Computed values

Crystal; Space group; Case; Theory; Remark; Result
CoPt2Ni9; P-3m1; ε_biax = +0.5% in the (0001) plane; EAM (force field); -; mean atomic volume 11.3 Å³ per atom
Pd5GeP; P4/mmm; -; DFT (PBEsol); -; incompressibility 190 GPa
Mg2ZnS2Te; P3m1; on the lattice of Mg2SnS2Te; HSE06 hybrid DFT; -; calculated minimum direct energy gap 1.304 eV
Y5N; R-3m; -; DFT (PBEsol); -; "elastic modulus C33 114.9 GPa; elastic modulus C44 15.43 GPa; Poisson's ratio (Hill) 0.286; longitudinal sound velocity vl (polycrystalline) 4.327 km s⁻¹; transverse sound velocity vt of the polycrystalline aggregate 2.367 km s⁻¹; θD^el 266.8 K"
Na2ThF6; Immm; -; HSE06 hybrid DFT; -; calculated minimum direct energy gap 8.958 eV
Ga3Al3P4N2; P3m1; ε_biax = -3.6% in the (11-20) plane; PBEsol+D3(BJ)-ATM; -; mean atomic volume 15.7 Å³ per atom
FeBi2F8; C2/m; -; HSE06 hybrid DFT; -; calculated band gap 3.15 eV
Ga6NP4As; P3m1; -; GFN1-xTB (tight binding); without LO-TO splitting; highest optical phonon frequency at Γ 435 cm⁻¹